Computed values

1. Ta2SnO6 (space group C2/m), (010) facet, 3.8 Å film: HSE06 mean nearest-neighbour distance 1.887 angstrom, separation of the film's two opposite outermost atomic planes 2.315 angstrom, closest atom–atom distance 1.837 angstrom
2. Heusler NbNi2Ga (space group Fm-3m), (110) surface, 4.2 Å film: r²SCAN mean nearest-neighbour distance 2.427 angstrom, separation of the film's two opposite outermost atomic planes 2.137 angstrom, closest atom–atom distance 2.414 angstrom
3. ZrIr4Sn6, (001) film, about 10 Å thick (on the ordered crystal's own axes), with Si for the outermost Sn: PBEsol mean nearest-neighbour distance 2.542 angstrom, separation of the outermost nuclei along the surface normal 8.467 angstrom, distance from a substituent to the closest unsubstituted atom of the slab 2.420 angstrom
4. Tl2HgSiTe4 (space group I-42m), (001) surface, 7.0 Å film: PBEsol mean nearest-neighbour distance 2.771 angstrom, separation of the film's two opposite outermost atomic planes 5.845 angstrom, closest atom–atom distance 2.498 angstrom
5. Al3BN2P2 (space group P3m1), (11-20) facet, 4.9 Å film: r²SCAN mean nearest-neighbour distance 1.824 angstrom, separation of the film's two opposite outermost atomic planes 4.385 angstrom, closest atom–atom distance 1.404 angstrom
6. KCaBrI2 (space group P21/m), (100) facet, 17.5 Å film: r²SCAN mean nearest-neighbour distance 3.020 angstrom, separation of the film's two opposite outermost atomic planes 16.20 angstrom, closest atom–atom distance 2.765 angstrom
7. TeSeF (space group P-1), sheet, 3 layers: rVV10 mean nearest-neighbour distance 2.436 angstrom, separation of the outermost nuclei along the surface normal 13.95 angstrom, average layer spacing d_avg 5.241 angstrom
8. Hf4TaN4 (space group I4/m), (001) surface, 4.5 Å film: r²SCAN mean nearest-neighbour distance 2.182 angstrom, separation of the film's two opposite outermost atomic planes 2.473 angstrom, closest atom–atom distance 2.177 angstrom
9. EuAuAs (space group P63/mmc), (11-20) surface, 8.8 Å film: PBEsol mean nearest-neighbour distance 2.691 angstrom, separation of the film's two opposite outermost atomic planes 6.808 angstrom, closest atom–atom distance 2.505 angstrom
10. Y2CBr2 (space group R-3m), sheet, 3 layers: HSE06+D3 mean nearest-neighbour distance 2.674 angstrom, separation of the outermost nuclei along the surface normal 26.21 angstrom, average layer spacing d_avg 9.862 angstrom
11. BaO6Cl2 (space group Fdd2), (010) facet, 13.3 Å film: HSE06 mean nearest-neighbour distance 1.615 angstrom, separation of the film's two opposite outermost atomic planes 13.06 angstrom, closest atom–atom distance 1.459 angstrom
12. Co2AgAl (space group P-6m2), (11-20) surface, 4.0 Å film: r²SCAN mean nearest-neighbour distance 2.467 angstrom, separation of the film's two opposite outermost atomic planes 2.903 angstrom, closest atom–atom distance 2.261 angstrom
13. ScTlGeCl6 (space group P312), (11-20) facet, 6.7 Å film: HSE06 mean nearest-neighbour distance 2.450 angstrom, separation of the film's two opposite outermost atomic planes 5.818 angstrom, closest atom–atom distance 2.271 angstrom
14. Sr2AsI, slab model of the (11-20) surface, about 9 Å thick (on the ordered crystal's own axes), with P for the outermost As: PBEsol mean nearest-neighbour distance 3.005 angstrom, separation of the outermost nuclei along the surface normal 6.695 angstrom, distance from a substituent to the closest unsubstituted atom of the slab 2.867 angstrom
15. SrCdAsI (space group R-3m), freestanding sheet, 2 layers: HSE06+D3 mean nearest-neighbour distance 2.981 angstrom, separation of the outermost nuclei along the surface normal 26.12 angstrom, average layer spacing d_avg 14.89 angstrom
16. Pd3Zn2O8 (space group C2/m), (110) facet, 10.0 Å film: HSE06 mean nearest-neighbour distance 1.940 angstrom, separation of the film's two opposite outermost atomic planes 9.267 angstrom, closest atom–atom distance 1.861 angstrom
17. WPt4 (space group I4/m), (110) surface, 13.2 Å film: r²SCAN mean nearest-neighbour distance 2.690 angstrom, separation of the film's two opposite outermost atomic planes 12.03 angstrom, closest atom–atom distance 2.647 angstrom
18. SrSbS2I (space group P21/m), (010) surface, 13.1 Å film: PBEsol mean nearest-neighbour distance 2.680 angstrom, separation of the film's two opposite outermost atomic planes 10.85 angstrom, closest atom–atom distance 2.399 angstrom
19. Ta2W3 (space group R-3m), (11-20) facet, 9.0 Å film: r²SCAN mean nearest-neighbour distance 2.691 angstrom, separation of the film's two opposite outermost atomic planes 6.772 angstrom, closest atom–atom distance 2.642 angstrom
20. CoPSe (space group P213), (001) surface, 11.0 Å film: r²SCAN mean nearest-neighbour distance 2.238 angstrom, separation of the film's two opposite outermost atomic planes 9.783 angstrom, closest atom–atom distance 2.135 angstrom
21. LaPdIn4 (space group Cmcm), (110) facet, 8.8 Å film: r²SCAN mean nearest-neighbour distance 2.850 angstrom, separation of the film's two opposite outermost atomic planes 8.049 angstrom, closest atom–atom distance 2.682 angstrom
22. MoRu2, (0001) film, about 13 Å thick, with Ni for the outermost Ru: PBEsol mean nearest-neighbour distance 2.568 angstrom, separation of the outermost nuclei along the surface normal 10.40 angstrom, distance from a substituent to the closest unsubstituted atom of the slab 2.518 angstrom
23. Pd5S2 (space group C2/c), (001) facet, 13.4 Å film: r²SCAN mean nearest-neighbour distance 2.312 angstrom, separation of the film's two opposite outermost atomic planes 13.01 angstrom, closest atom–atom distance 2.215 angstrom
24. TiMo8 (space group I4/mmm), (100) facet, 9.4 Å film: r²SCAN mean nearest-neighbour distance 2.610 angstrom, separation of the film's two opposite outermost atomic planes 7.872 angstrom, closest atom–atom distance 2.486 angstrom
25. KNaMoO2F4 (space group P4/nmm), (100) facet, 12.0 Å film: HSE06 mean nearest-neighbour distance 1.977 angstrom, separation of the film's two opposite outermost atomic planes 12.59 angstrom, closest atom–atom distance 1.720 angstrom
26. lacunar spinel V4GeSe8 (space group F-43m), (001) facet, 10.0 Å film: PBEsol mean nearest-neighbour distance 2.408 angstrom, separation of the film's two opposite outermost atomic planes 7.900 angstrom, closest atom–atom distance 2.348 angstrom
27. SrMg5In6 (space group Cmmm), (010) facet, 14.2 Å film: r²SCAN mean nearest-neighbour distance 3.134 angstrom, separation of the film's two opposite outermost atomic planes 12.11 angstrom, closest atom–atom distance 3.059 angstrom
28. Pb2CdS3 (space group Imm2), (100) surface, 4.2 Å film: r²SCAN mean nearest-neighbour distance 2.637 angstrom, separation of the film's two opposite outermost atomic planes 3.247 angstrom, closest atom–atom distance 2.539 angstrom
29. RbMgSb (space group P4/nmm), (100) facet, 12.1 Å film: HSE06 mean nearest-neighbour distance 3.125 angstrom, separation of the film's two opposite outermost atomic planes 10.10 angstrom, closest atom–atom distance 2.765 angstrom
30. Ca2SnS4 (space group Pbam), (100) facet, 7.0 Å film: HSE06 mean nearest-neighbour distance 2.587 angstrom, separation of the film's two opposite outermost atomic planes 6.580 angstrom, closest atom–atom distance 2.438 angstrom
31. GaF3, slab model of the (10-10) surface, about 7 Å thick, with Cl for the outermost F: PBEsol mean nearest-neighbour distance 1.854 angstrom, separation of the outermost nuclei along the surface normal 9.075 angstrom, distance from a substituent to the closest unsubstituted atom of the slab 2.073 angstrom
32. IrZnIn2 (space group P63/mmc), (0001) facet, 8.6 Å film: r²SCAN mean nearest-neighbour distance 2.693 angstrom, separation of the film's two opposite outermost atomic planes 7.111 angstrom, closest atom–atom distance 2.578 angstrom